DFT results

Q: What does r2SCAN+rVV10 with HSE06 band edges give for the point defect P$_{Se}$ in monoclinic arsenic triselenide (Wyckoff position 4e, coordinated by 2 As at 2.41 Å on average) (remark: a charge may not be stable; such peaks were too low in GaN; this method missed its lab check on levels)?
A: The PL peak position for radiative electron capture by the 0 charge state is 0.84 eV.

Q: What does r2SCAN give for an In atom (bonded to 6 O; 2.63 Å from the defect) at interstitial H (charge +1; as a hydroxyl; nearest metals In at 2.4 Å, In at 2.5 Å, In at 2.6 Å, In at 2.8 Å and In at 3.3 Å) in non-crystalline In-Zn oxide of metal composition In:Zn = 5:1 (remark: such values missed their lab check, which had only other elements; a learned potential made the glass)?
A: The ¹¹⁵In nuclear quadrupole coupling constant (C_Q) is 296 MHz and the electric-field-gradient (EFG) asymmetry η is 0.72.

Q: What does ωB97M-V//ωB97X-D3(BJ) give for dissociative electron attachment to gas-phase Ge(SiH$_{3}$)$_{2}$ forming SiH$_{3}$⁻ and Ge(SiH$_{3}$) (remark: not checked against measurements)?
A: The thermochemical threshold at 0 K is 1.05 eV.

Task: estimate the ωB97X-D3(BJ) result for gaseous POBr2⁻ (singlet, anion of: dibromooxophosphorus).
Answer: vibrational zero-point energy 0.153 eV

Task: estimate the PBE0-D3(BJ) result for gaseous Te(iBu)Cl.
Answer: dipole moment 2.53 D, HOMO level -6.13 eV, calculated ε$_{LUMO}$ − ε$_{HOMO}$ 3.98 eV, vibrational zero-point energy 322.6 kJ/mol, S°(298 K) 398 J/(mol K) and harmonic wavenumber of the most intense infrared absorption 3126 cm⁻¹

Q: What does r2SCAN+rVV10 give for a surface O atom (bonded to 2 H and 2 Al; donating an H bond to Br, donating 2 H bonds to O; level with the adsorbate-free surface's top heavy atom) beside reacted HBr (split into Br (with no bond to the surface) and H (on O)) on hydroxyl-covered (0001) face of alpha-Al$_{2}$O$_{3}$ bearing 15.3 bridged OH groups per square nanometre (0.73 nm⁻² coverage) (remark: other products may be lower)?
A: The minimum O–H bond length is 0.99 Å, the d$_{max}$(O–H) is 1.04 Å, the minimum O–Al bond length is 1.90 Å, the d$_{max}$(O–Al) is 2.11 Å, the min. donated HB length (H···O) is 1.97 Å and the d(H···Br) of the donated H-bond is 1.94 Å.

Task: estimate the r2SCAN-D4//ωB97X-D3(BJ) result for dissociative electron capture by gaseous Ru(CO)$_{4}$(PF$_{3}$) to form the Ru(CO)$_{4}$⁻ anion and neutral PF$_{3}$ (remark: not checked against measurements).
Answer: thermochemical threshold at 0 K -0.62 eV

Task: estimate the HSE06 (relaxed in HSE06) result for interstitial O in non-crystalline Ga-Zn oxide of metal ratio Ga:Zn = 1:5 (remark: a learned potential made the glass; not checked against measurements, and a related check on crystals missed).
Answer: standard deviation over sites of the effective correlation energy U 0.48 eV

Q: What does DD-PBE0 on HSE06 geometries give for the C$_{O}$–Ge$_{Si}$ center in alpha-quartz silica (charge -1, spin 1/2, about C1 symmetry, nucleus: Si with 3 O at 1.63 to 1.65 Å and 1 C at 1.76 Å, 1.76 Å from the atom with the most spin) (remark: the isotropic part lacks core polarization)?
A: The isotropic hyperfine constant a(²⁹Si) is 48.9 MHz and the ²⁹Si anisotropic hyperfine parameter b (with A∥ = a + 2b) is -3.04 MHz.

Q: What does rev-vdW-DF2 give for the reaction AlH2Cl* → AlHCl* + H* on Al/Ir-terminated IrAl(110)?
A: The Al-H separation at the saddle point for the dissociating bond is 2.73 Å, the modulus of the imaginary harmonic frequency of the transition structure on a rigid slab is 409 cm⁻¹, the Bader charge on the adsorbate in the transition state (net) is 0.92 e and the ZPE correction to E$_{a}$,fwd is -0.07 eV.

Task: estimate the HSE06 on r2SCAN geometries result for an In atom (bonded to 5 O; 3.62 Å from the defect) at an O vacancy holding one H (charge -1; as H on metal; the missing O was bonded to 2 In, 1 Ga and 1 Zn; nearest metals In at 1.9 Å, Ga at 1.9 Å, Zn at 2.0 Å, In at 2.7 Å and Ga at 3.6 Å) in melt-quenched amorphous InGaZnO$_{4}$ (quench rate 270 K/ps) (remark: such values missed their lab check, which had only other elements; a learned potential made the glass; it may ionize in a larger cell; metals trap two of the electrons, and in HSE06 such forms are almost never as stable as charge +1; the sign means little, as η is near 1).
Answer: ¹¹⁵In nuclear quadrupole coupling constant (C_Q) 286 MHz

Q: What does HSE06-D3(BJ)//r2SCAN+rVV10 give for the reaction SiHCl3(g) → SiCl3* + H* (dissociative adsorption) at the two atoms of one dimer (bare Ge and bare Ge) on otherwise H-covered Si(001)-2×1 (2.36 nm² cell) (remark: r2SCAN+rVV10 missed its lab check on barriers)?
A: The activation energy from the adsorbed state is 0.57 eV, the transition state energy with respect to the isolated reactants is 0.03 eV, the energy barrier of the reverse step is 2.22 eV and the overall reaction barrier, maximum energy rise from any state to a subsequent state is 0.57 eV.

Q: What does transition-state theory on rev-vdW-DF2//r2SCAN+rVV10 give for the reaction [Cl]* + Hf(NMe2)4 → NMe2* + [Cl]Hf(NMe2)3 (Hf(NMe2)4 = tetrakis(dimethylamido)hafnium) at a full inhibitor layer of trichloro(propyl)silane (bound by Si(nPr)Cl3 → SiC3H7* + 3 Cl*; 1.3 per nm²) on bare W(110) (1.48 nm² cell, gas at 10 Pa) (remark: not checked against measurements; from a constrained structure, not a true saddle; with estimated vibrations)?
A: The log10 of net reaction events per site per second at 150 °C, disregarding competing reactions is 1.0, the log10 of net reaction events per site per second at 250 °C, disregarding competing reactions is -0.5 and the log10 of net reaction events per site per second at 350 °C, disregarding competing reactions is -1.4.

Q: What does r2SCAN on r2SCAN+rVV10 geometries give for a free-standing (110) film of 3 cation layers cut from zinc blende (F-43m) AlN (Miller indices referred to a 4.4 × 4.4 × 4.4 Å cell, clean surface) (remark: not checked against measurements)?
A: The surface energy per unit area (mean of both faces) is 2.64 J m⁻², the total energy with respect to the bulk wurtzite structure (space group P63mc) is 1526.2 meV per cation, the energy of the crystal that it was cut from relative to the bulk wurtzite (P63mc) phase is 48.1 meV per cation and the absolute vacuum-level difference between the two surfaces is 0.00 eV.

Task: estimate the optB86b-vdW result for WSe$_{2}$ (4 ML, layer sequence AbA BcB AbA BcB) (bottom-up stacking notation, uppercase anions) (remark: not checked against measurements).
Answer: vdW gap d$_{vdW}$ between layers 1 and 2 from the bottom (atomic plane to atomic plane) 3.198 Å, vdW gap d$_{vdW}$ between layers 2 and 3 from the bottom (atomic plane to atomic plane) 3.199 Å and vdW gap d$_{vdW}$ between layers 3 and 4 from the bottom (atomic plane to atomic plane) 3.200 Å

Q: What does ωB97M-V//r2SCAN+rVV10 give for the reaction PH3(g) + H* → PH2* + H2(g) (exchange with a surface group; the two bonds swap partners) at a surface Sn atom next to Ge on hydrogen-covered germanium (001) 2×1 surface (lateral cell area of 2.56 nm²) (remark: not checked against measurements)?
A: The activation energy from the adsorbed state is 2.18 eV, the transition state energy with respect to the isolated reactants is 1.95 eV, the barrier for the back reaction of the adsorbed products is 2.36 eV and the max(E$_{j}$ − E$_{i}$) over all states i and later states j of the reaction path, including the desorbed state is 2.18 eV.

Q: What does rev-vdW-DF2 give for Ni/Si-terminated NiSi(111) with one Si atom 2.5 Å below the surface replaced by Br (lattice constants ordered b < a < c)?
A: The Br height above the topmost atoms of the clean surface is -2.38 Å, the off-center displacement of Br is 0.16 Å, the closest bromine–nickel contact distance is 2.40 Å, the closest bromine–silicon contact distance is 2.89 Å, the q$_{Bader}$(Br) is -0.29 e and the maximum displacement of the host atoms is 0.33 Å.

Task: estimate the scalar-relativistic MP2 result for a single gas-phase pair of neutral Pd and Ba atoms (pair energy minus the sum of the isolated-atom energies, lowest state found) (remark: not checked against measurements).
Answer: pair potential V(r) at r = 1.3 Å 66.09 eV, pair potential V(r) at r = 1.4 Å 40.89 eV, pair potential V(r) at r = 1.5 Å 24.74 eV, pair potential V(r) at r = 1.6 Å 14.28 eV, pair potential V(r) at r = 1.8 Å 3.204 eV and pair potential V(r) at r = 2 Å -1.109 eV

Task: estimate the PBEsol on r2SCAN+rVV10 geometries result for (La, Ga) co-substituted perovskite CaTiO$_{3}$ (4 La on Ca sites and 4 Ga on Ti sites per 8 formula units) (single quasirandom supercell with P1 symmetry at zero stress, pseudocubic axes a, b, c from shortest to longest) (remark: not checked against measurements).
Answer: ⟨Z*$_{aa}$⟩ of Ti 6.06 e, average Z*$_{bb}$(Ti) 6.07 e, mean titanium Born dynamical charge along c 5.97 e, ⟨Z*$_{aa}$⟩ of Ga 3.75 e, average Z*$_{bb}$(Ga) 3.68 e and mean gallium Born dynamical charge along c 3.65 e

Task: estimate the r2SCAN+rVV10 result for Ir_5 on single-layer MoS$_{2}$ (lowest-energy structure lying parallel to the surface) (remark: the flat form isn't level).
Answer: r$_{min}$(Ir-Ir) within the cluster 2.49 Å, minimum distance to surface S atoms 2.17 Å, net Bader charge of the cluster 0.34 e, μ$_{spin}$(cluster), Hirshfeld 2.6 μ_B and adhesion energy of the cluster to the support, without cluster relaxation energy (positive = attractive) 6.66 eV

Q: What does r2SCAN+rVV10 give for polar orthorhombic (Pca21) HfO$_{2}$ with Sc on 12.5% of the cation sites and compensating vacancies on 3.12% of the O sites (unstressed, disorder represented by a single Hf$_{28}$Sc$_{4}$O$_{62}$ quasirandom cell)?
A: The average AIM (Bader) charge of Sc is 2.12 e, the average AIM (Bader) charge of Hf is 2.72 e and the average AIM (Bader) charge of O is -1.37 e.

Q: What does RPBE give for the C54 TiSi2(001) / 15.4 O atoms per nm² / bcc Mo(110) junction (bottom-to-top sequence, commensurate at 4:11 surface unit cells, largest strain 2%, close-packed rows of consecutive crystals misoriented by 13°, indexed with a < b < c) (remark: the same calculation in r2SCAN missed its lab check; an idealized interface; the parted faces rebuild; a lower structure may exist)?
A: The work of separation W$_{sep}$ at the weakest plane is 0.35 J m⁻².

Q: What does PBE0-D4//rev-vdW-DF2 give for the sublimation Cu2(C14H25N2O)2(s) → Cu2(C14H25N2O)2(g) (C14H25N2O has SMILES COC(=NC1CCCCC1)[N-]C1CCCCC1) (molecular solid, space group: P21/c, formula units per primitive cell: 2) (remark: the same calculation in rev-vdW-DF2 missed its lab check on differences between like compounds)?
A: The electronic energy change on sublimation (no vibrational terms) is 179.6 kJ/mol, the molar sublimation enthalpy Δ_subH_m(298 K) is 176.6 kJ/mol and the D4 term of the sublimation energy excluding zero-point and thermal effects is 211.4 kJ/mol.

Q: What does B2GP-PLYP-D3(BJ)//ωB97X-D3(BJ) give for gas-phase negative ion formation via e⁻ + Si$_{2}$H$_{5}$Cl → Si$_{2}$H$_{5}$ + Cl⁻ (parent molecule: chlorodisilane) (remark: not checked against measurements)?
A: The thermochemical threshold at 0 K is 0.95 eV.